With PBEsol, we obtain for Au₂In₂O₃S₃ in C2 an E_f of -0.5 eV/atom.

Calculations on Ge₃O₈Pb in Cmmm with PBE yield a D_calc of 7.018 g/cm3, a ⟨d_NN⟩ of 1.939 Å, a cell length a of 6.469 Å, a unit-cell edge length b of 6.631 Å, a c lattice constant of 6.102 Å and a mean Ge-site bond distance (CN = 6) of 1.943 Å.

Calculations on Zn2AsI in P3m1 with r²SCANh yield a calculated direct gap E_g,dir of 1.259 eV.

Calculations on AlTaW in P6̄m2 with PW91 yield a calculated E_g of 0.0 eV.

With r²SCAN, we obtain for Al₂LaO₆Sc in P3̄m1 an E_f of -3.4 eV/atom.

With r²SCAN, we obtain for KLuS2 in R-3m (+3% biaxial strain in the (10-10) plane, other dimensions held) a low-frequency dielectric constant of 12.

Calculations on BiSb₃SeTe₅ in Cm with r²SCAN+D3(BJ) (remark: doubtful: the gap is so narrow that the bands may be crossed or inverted) yield a calculated direct gap E_g,dir of 0.120 eV.

With PBE, we obtain for PtSiV₆ in Pm3̄ (biaxially strained by -0.75% in the (001) plane) an energy difference ΔE with respect to the unstrained lattice of 1.877 meV atom⁻¹ and a mean in-plane stress σ_∥ (positive = tensile) of -2.863 GPa.

Calculations on C₂MoTa in C2/m with PET-MAD-S 1.6 (machine-learned potential) (remark: without LO-TO splitting) yield a highest-frequency Γ mode without LO–TO splitting of 682 cm⁻¹.

Calculations on GeO₄Zn₃ in R3m with rev-vdW-DF2 yield an E_f of -1.4 eV/atom.

Calculations on CuAl3 in P-3m1 with PBEsol yield a bulk modulus B of 96 GPa.

With LDA, we obtain for BNi₆Si₂ in P6̄2m (biaxially strained by +1.6% in the (101̄0) plane) a calculated E_g of 0.0 eV.